| Crystal | Symmetry | Case | Method | Remark | Result |
|---|---|---|---|---|---|
| reaction Cu(hfac)(vtms)* → Cu(vtms)* + hfac* on Al-terminated θ-CuAl2(001) precovered with 21.9 Cu per nm² | - | 1.83 nm² cell, hfac: hexafluoroacetylacetonate, vtms: vinyltrimethylsilane, SiC5H12 | RPBE//rev-vdW-DF2 | the surface itself rearranges; the layer rearranges into a lower form than its reference; it may split as it lands; the saddle has no imaginary mode on a rigid slab; counts from the reactant's rearranged layer; the layer is metastable; the reactant is unbound in this method, so this means little; the top lies below the separated reactants or products | activation barrier from the adsorbed reactant -0.05 eV |
| amorphous Ga-Zn oxide (Ga:Zn = 1:2) | - | O atom (bonded to 1 Ga and 2 Zn; 1.63 Å from the defect) at interstitial H (charge -1; as a hydroxyl; nearest metals Ga at 2.4 Å, Zn at 2.5 Å, Zn at 2.5 Å, Zn at 2.6 Å and Zn at 3.0 Å) | DFT (r2SCAN) | such values missed their lab check; a learned potential made the glass; it may ionize in a larger cell; metals trap two of the electrons, and in HSE06 such forms are almost never as stable as charge +1 | quadrupole coupling C_Q of ¹⁷O 3.59 MHz; field-gradient asymmetry η 0.36 |
| one Li atom on free-standing monolayer 1H-TaS2 with two S vacancies, one in each face and as close as they can be | - | - | RPBE on rev-vdW-DF2 geometries | not checked against measurements; assumes that the spin changes freely | barrier to pass through the sheet from where it lands 2.81 eV |
| gaseous ZnH(tBu) | - | name: (tert-butyl)hydridozinc | B2GP-PLYP-D3(BJ)//ωB97X-D3(BJ) | not checked against measurements; the ion is at best metastable | adiabatic electron affinity -0.35 eV; anion vertical detachment energy 0.30 eV |
| diamond cubic Si | - | Sn-vacancy pair (Sn_Si–Va_Si), lowest-energy configuration for each charge state | DD-r2SCAN | the spin is unsure | lowest principal value of the elastic dipole (positive if it expands the crystal) (charge 0) -18.4 eV; middle principal value of the elastic dipole (positive if it expands the crystal) (charge 0) -0.4 eV; highest principal value of the elastic dipole (positive if it expands the crystal) (charge 0) -0.4 eV |
| molybdenite (MoS₂) | P6₃/mmc, No. 194 | Er dopant on a Mo site (Er_Mo) | G0W0 from r2SCAN + r2SCAN+rVV10 relaxation energies | a charge may not be stable; an unsure finite-size correction; a doubtful quasiparticle; not converged with the cell's size; not checked against measurements; 4f levels left out | transition level above valence band (-2/-3) 1.48 eV |
| Ta(NtBu)(NEt2)3 adsorbed on bare Ge(100), with buckled dimers (p(2×2)) | - | adsorbed as the whole molecule, 0.39 per square nanometre | r2SCAN+rVV10 | this method missed its lab check | adsorption energy (negative if bound) -1.96 eV |
| 3C-SiC | F-43m, No. 216 | B dopant on a C site (B_C), 1×10²⁰ cm⁻³ of defects in the -1 charge state, neglecting phonon-carrier scattering | PBEsol (partly with r2SCAN force constants) + T-matrix and Boltzmann transport | the same calculation in r2SCAN missed its lab check on dopants that give free carriers; the defect's scattering is probably a little low; the change in the bonds probably reaches beyond the atoms calculated | mean phonon-defect scattering rate from the force-constant change alone (2 THz) 0.018 ns⁻¹; mean phonon-defect scattering rate from the force-constant change alone (3 THz) 0.091 ns⁻¹; mean phonon-defect scattering rate from the force-constant change alone (4 THz) 0.32 ns⁻¹; mean phonon-defect scattering rate from the force-constant change alone (6 THz) 2.3 ns⁻¹; mean phonon-defect scattering rate from the force-constant change alone (8 THz) 15 ns⁻¹; mean phonon-defect scattering rate from the force-constant change alone (12 THz) 18 ns⁻¹ |
| polar Pca2₁ phase of ZrO₂ with 3.12 cat.% Ca and compensating vacancies on 1.56% of O sites | - | -2% biaxially strained (001) film, disorder represented by a single Zr₃₁CaO₆₃ SQS, concerted polarization flip, polar and spacer layers exchanging roles | r2SCAN+rVV10 | - | mean travel of the anions relative to the cations 0.565 Å; effective charge of an anion over its travel -2.05 e |
| rhombohedral LaAlO3 | R-3c | vacancy of O next to a vacancy of O, in its lowest form at each charge | hybrid DFT (HSE06) | rough, as the host's stress is far from linear; not checked against measurements | relaxation volume (charge 0) -2.1 Å³; slope of the formation energy with tensile biaxial strain in the (001) plane (charge 0) 50 meV/%; slope of the formation energy with tensile strain under uniaxial stress along [100] (charge 0, minimum over orientations) -15 meV/%; slope of the formation energy with tensile strain under uniaxial stress along [100] (charge 0, maximum over orientations) 53 meV/% |
| amorphous Al2O3 with 7.2 OH per nm² | - | reaction WOCl4 → WOCl3* + Cl* (with one of the surface's O pulled off it and onto the W in the product's settled form), 1.11 nm² cell, gas at 10 Pa | transition-state theory on r2SCAN+rVV10 | this method missed its lab check on sticking probabilities; a higher saddle may lie on the way; includes a surface proton's move; one patch of a glass that a learned potential made; other bonds change too; the slab has a lower form; with estimated vibrations | log10 of the prefactor of the reaction from the adsorbed state in s⁻¹ (250 °C) 12.3; log10 of the rate constant of the reaction from the adsorbed state in s⁻¹ (250 °C) 6.4 |
| R3m InGaZnO₄ with 25% of the Zn atoms replaced by Zr (3.1×10²¹ cm⁻³) | - | crystalline, separate Ga and Zn layers, periodic dopants (q = 0), undoped r2SCAN cell, w/o SOC | DFT (r2SCAN) | not checked against measurements | band velocity relative to the undoped band's (corrected for the array's band folding, at the Fermi surface) 0.95; spectral weight kept by the unfolded band (at the Fermi surface) 86 %; share of the band on Zr (at the Fermi surface) 4.7 %; share of the band on the replaced atom before doping (at the Fermi surface) 1.9 % |
| α-cristobalite SiO2(101) with 2.4 OSiMe3 and 2.4 OH per nm² | - | reaction O-H* + HfCl4 → O-HfCl3* + HCl (first ligand exchange), 1.63 nm² supercell | HSE06-D3(BJ)//r2SCAN+rVV10 | r2SCAN+rVV10 missed its lab check on barriers | activation barrier (from the adsorbed state) 0.71 eV; transition-state energy (relative to the separated reactants) -0.37 eV; reverse barrier (from the adsorbed products) 0.30 eV; overall barrier (largest rise from any state to a later one, desorption included) 0.79 eV |
| rutile SnO2 | P42/mnm | Zn on Sn's site next to interstitial H, charge -1 | DFT (r2SCAN) | such values missed their lab check | initial-state O 1s binding-energy shift from the perfect crystal (one atom 1.4 Å from the defect's centre) 0.66 eV; initial-state O 1s binding-energy shift from the perfect crystal (one atom 1.7 Å from the defect's centre) -0.84 eV; initial-state O 1s binding-energy shift from the perfect crystal (one atom 2.2 Å from the defect's centre) -0.88 eV; initial-state O 1s binding-energy shift from the perfect crystal (one atom 2.4 Å from the defect's centre) -1.19 eV; initial-state O 1s binding-energy shift from the perfect crystal (one atom 2.7 Å from the defect's centre) -0.95 eV; initial-state O 1s binding-energy shift from the perfect crystal (one atom 3.0 Å from the defect's centre, the lower in value of 2 sorts there) -1.07 eV |
| Ru(0001)-p(2×2)-O (θ = 1/4, hcp sites) | - | C atom (in C14H17Ru; bonded to 3 H and C) of the adsorbed product of the step Ru(EtCp)2 → C14H17Ru* + H* (Ru(EtCp)2 dissociates at a C-H bond of an ethyl's CH3), adsorbed at an areal density of 0.99/nm² | RPBE ΔSCF on r2SCAN+rVV10 geometries | not checked against measurements; the product may have lower forms | core-level C 1s binding-energy shift (relative to C bonded to 3 H and C in gaseous Ru(EtCp)2, after adding the adsorbate-free surface's work function) -0.78 eV |
| clean W(110) surface | - | reaction MoO2Cl2 → MoCl* + O* + O* + Cl* (in which further bonds part too), surface cell area 1.13 nm² | rev-vdW-DF2//r2SCAN+rVV10 | r2SCAN+rVV10 missed its lab check on barriers; a higher saddle may lie on the way; a lower path may exist; other bonds change too | transition-state energy (relative to the separated reactants) -4.37 eV; largest barrier from a minimum on the path itself 0.28 eV |
| gaseous InMe(SMe) | - | name: (methanethiolato)(methyl)indium | CCSD(T)//ωB97X-D3(BJ) | not checked against measurements | vertical ionization energy 7.19 eV; adiabatic ionization energy 6.35 eV; vertical electron affinity 1.43 eV; adiabatic electron affinity 1.92 eV; anion vertical detachment energy 2.16 eV |
| GeH₂⁻ + O dissociation channel of electron attachment to an isolated Ge(O)H₂ molecule | - | - | CCSD(T)//ωB97X-D3(BJ) | not checked against measurements | thermochemical threshold energy at 0 K 3.57 eV |
| gas-phase dissociative ionization e⁻ + tBuSH → tBu + SH⁺ + 2 e⁻ | - | parent molecule: tert-butanethiol | ωB97M-V//ωB97X-D3(BJ) | not checked against measurements | thermochemical threshold energy at 0 K 13.43 eV |
| [VCl₂(OH)(H₂O)₃](aq) | - | triplet state, octahedral geometry | ωB97M-V/SMD//B3LYP-D4 with no outer waters | - | intrinsic atomic orbital charge on V 1.30 e; mean intrinsic atomic orbital charge per Cl ligand -0.64 e; mean intrinsic atomic orbital charge per water ligand 0.14 e; intrinsic atomic orbital charge on the hydroxide ligand -0.45 e; intrinsic atomic orbital charge on the most positive H 0.435 e; spin population on V 2.01 |
| gas-phase dissociative ionization e⁻ + Cu(acac)(NCMe) → Cu(acac) + MeCN⁺ + 2 e⁻ | - | NCMe: acetonitrile, acac: acetylacetonato | B2GP-PLYP-D3(BJ)//ωB97X-D3(BJ) | not checked against measurements | thermochemical threshold energy at 0 K 13.31 eV |
| the reaction AlH(N(CH3)3)* → Al(N(CH3)3)* + H* on Al/Ni-terminated NiAl(110) | - | - | harmonic transition-state theory on r2SCAN+rVV10//rev-vdW-DF2 | the same calculation in rev-vdW-DF2 missed its lab check on barriers | log10 of the forward rate constant in s⁻¹ (200 °C) 12.0; log10 of the forward rate constant in s⁻¹ (300 °C) 12.2; log10 of the forward rate constant in s⁻¹ (400 °C) 12.4; log10 of the backward rate constant in s⁻¹ (300 °C, per site at unit coverages) 10.8 |
| abstraction RhF₆(g) + SiH₃(g) → RhF₅(g) + SiH₃F(g) | - | - | ωB97M-V//ωB97X-D3(BJ) | this method missed its lab check on transition metals' reaction enthalpies | reaction enthalpy at 298 K -481.8 kJ/mol; Gibbs energy of reaction at 100 °C and 1 bar -491.8 kJ/mol; Gibbs energy of reaction at 200 °C and 1 bar -494.1 kJ/mol; Gibbs energy of reaction at 300 °C and 1 bar -496.3 kJ/mol; Gibbs energy of reaction at 400 °C and 1 bar -498.4 kJ/mol |
| adsorbed H atom on Co/Si-terminated CoSi(100) in the presence of preadsorbed Si (12.8 atoms nm⁻²) | - | supercell area of 1.17 nm² | RPBE//rev-vdW-DF2 | the same calculation in rev-vdW-DF2 missed its lab check on clean surfaces; the surface itself rearranges | formation energy (against H2(g)) -0.11 eV; change in adsorption energy from the clean surface (positive if weaker) 0.01 eV |
| dissociative (e,2e) ionization of gas-phase AlF(OH) to OH⁺ and neutral AlF | - | - | PBE0-D3(BJ)//ωB97X-D3(BJ) | not checked against measurements | thermochemical threshold energy at 0 K 16.25 eV |
| amorphous InGaZnO4 (cooled at 3 K/ps) | - | Zn atom (bonded to 4 O; 2.73 Å from the defect) at an O vacancy (charge 0; the missing O was bonded to 3 In and 1 Zn; nearest metals In at 1.4 Å, In at 2.0 Å, In at 2.7 Å, Zn at 2.7 Å and Ga at 3.1 Å) | DFT (r2SCAN) | not checked against measurements; a learned potential made the glass; it may ionize in a larger cell; with the core hole its sign may differ | initial-state Zn 1s binding-energy shift (relative to its element's mean in the defect-free film) 0.40 eV; initial-state Zn 1s binding-energy shift (relative to the same atom without the defect) 0.38 eV |
| monoclinic Ga₂O₃ (β phase, C2/m) with a substitutional Hf density of 6.3×10²⁰/cm³ (1.67% of the Ga lattice sites) | - | periodic supercell, dopant charge state q = 0, site next to 6 O, undoped r2SCAN cell parameters, SOC not included | TASK on r2SCAN geometries | not checked against measurements | Fermi level above the conduction band edge 0.765 eV |
| one Ag adatom on free-standing graphene with an isolated C vacancy at a biaxial tensile strain of 6% | - | adsorbed state, relaxed | r2SCAN+rVV10 | this method missed its lab check | distance from the sheet's mid-plane 1.21 Å |
| amorphous Ga-Zn oxide (Ga:Zn = 2:1) | - | Zn atom (neighbours O at 1.90, 1.94, 1.99 and 2.03 Å; nearest metal Ga at 3.04 Å; 2.77 Å from the defect) at interstitial H (charge 0; as H on metal; nearest metals Zn at 1.7 Å, Zn at 2.8 Å, Ga at 3.2 Å, Ga at 3.3 Å and Ga at 3.4 Å) | DFT (r2SCAN) | a learned potential made the glass; the isotropic part lacks core polarization; this form is never the stable one in HSE06 | isotropic ⁶⁷Zn hyperfine coupling -11.0 MHz; principal ⁶⁷Zn hyperfine value (smallest in size) -10.3 MHz; principal ⁶⁷Zn hyperfine value (middle in size) -10.8 MHz; principal ⁶⁷Zn hyperfine value (largest in size) -11.9 MHz |
| antipolar orthorhombic (Pbca) HfO2 with Ce on 3.12% of the cation sites | - | stress-free, one quasi-random Hf31CeO64 cell | r2SCAN+rVV10 | - | volume per cation site 33.13 Å³ |
| β-Si₃N₄ | - | Ti in an interstitial position (Tiᵢ), spin magnetic moments of 3 and 2 μB in charge states +1 and 0, respectively | hybrid DFT (HSE06) | one charge is never the lowest (negative U) | transition level above valence band (+1/0) 5.03 eV; transition level below conduction band (+1/0) 0.73 eV |
| gaseous SnMe(NH2)3 | - | name: triamido(methyl)tin | CCSD(T)//ωB97X-D3(BJ) | not checked against measurements; the ion is at best metastable | adiabatic electron affinity -0.16 eV; anion vertical detachment energy 1.01 eV |